Computed values

gaseous Mo(O2CH)3 (name: tris(formato)molybdenum) was studied in r²SCAN-D4//ωB97X-D3(BJ) (remark: not checked against measurements), where its vertical ionization energy equals 8.57 eV, its IE_ad equals 7.89 eV, its VEA equals 0.35 eV, its EA_ad equals 1.12 eV and its anion VDE equals 3.26 eV. gaseous AlMe2(CH2SiMe3) (name: dimethyl(trimethylsilylmethyl)aluminium) was studied in B2GP-PLYP-D3(BJ)//ωB97X-D3(BJ), where its vertical ionization energy equals 9.01 eV and its IE_ad equals 8.20 eV. gaseous ReF (name: rhenium monofluoride) was studied in r²SCAN-D4//ωB97X-D3(BJ) (remark: not checked against measurements; includes a large, rough spin-orbit shift; a ground state's spin is unsure), where its vertical ionization energy equals 7.99 eV, its IE_ad equals 7.96 eV, its VEA equals 1.02 eV and its EA_ad equals 1.23 eV. gaseous Se(NMe2)(OH) (name: (dimethylamido)(hydroxo)selenium) was studied in B2GP-PLYP-D3(BJ)//ωB97X-D3(BJ) (remark: not checked against measurements), where its vertical ionization energy equals 8.61 eV, its IE_ad equals 7.72 eV, its EA_ad equals 0.28 eV and its anion VDE equals 1.79 eV. Within r²SCAN-D4//ωB97X-D3(BJ), gaseous SiBr (name: bromosilylidyne radical) (remark: not checked against measurements) is found to have a vertical ionization energy of 7.52 eV, a VEA of 1.30 eV, an EA_ad of 1.47 eV and an anion VDE of 1.62 eV. gaseous SnH3(OMe) (name: trihydrido(methoxo)tin) was studied in r²SCAN-D4//ωB97X-D3(BJ) (remark: not checked against measurements), where its vertical ionization energy equals 9.53 eV and its IE_ad equals 8.97 eV. Within CCSD(T)//ωB97X-D3(BJ), gaseous CF3OCH3 (name: methyl trifluoromethyl ether) is found to have a vertical ionization energy of 12.39 eV and an IE_ad of 11.55 eV. Within B2GP-PLYP-D3(BJ)//ωB97X-D3(BJ), gaseous Fe(CO) (name: carbonyliron) (remark: not checked against measurements; a ground state's spin is unsure; the neutral has a lower form) is found to have a vertical ionization energy of 6.58 eV, a VEA of 0.69 eV and an EA_ad of 0.72 eV. Within r²SCAN-D4//ωB97X-D3(BJ), gaseous SiMe2(NiPr2) (name: (diisopropylamido)dimethylsilicon) (remark: not checked against measurements) is found to have a vertical ionization energy of 6.17 eV, an IE_ad of 5.29 eV, a VEA of 0.01 eV, an EA_ad of 0.78 eV and an anion VDE of 1.41 eV. Within B2GP-PLYP-D3(BJ)//ωB97X-D3(BJ), gaseous Pd(PF3) (name: (trifluorophosphine)palladium) (remark: not checked against measurements) is found to have a vertical ionization energy of 9.02 eV, an IE_ad of 8.67 eV, a VEA of 0.61 eV, an EA_ad of 0.73 eV and an anion VDE of 0.81 eV. Within B2GP-PLYP-D3(BJ)//ωB97X-D3(BJ), gaseous Si(SH)4 (name: tetrakis(sulfanyl)silane) (remark: not checked against measurements) is found to have a vertical ionization energy of 9.62 eV, an IE_ad of 8.99 eV, an EA_ad of 0.27 eV and an anion VDE of 1.93 eV. gaseous W(C6H6) (name: (benzene)tungsten) was studied in CCSD(T)//ωB97X-D3(BJ) (remark: not checked against measurements; a ground state's spin is unsure), where its vertical ionization energy equals 6.02 eV, its IE_ad equals 6.04 eV, its VEA equals 0.99 eV, its EA_ad equals 1.04 eV and its anion VDE equals 1.01 eV.